DFT results

Bi3Pt2Te (space group P-3m1) by r2SCAN+rVV10 → calculated E_g (monolayer) 0.00 eV
Ba8ORh3 (space group R-3m) by r2SCAN+rVV10 → calculated E_g (monolayer) 0.00 eV
GeS2 (germanium disulfide) (space group P4_2/nmc) by HSE06 → calculated E_g (monolayer) 2.65 eV
CaMgAsCl (space group R-3m) by HSE06 → calculated E_g (monolayer) 2.69 eV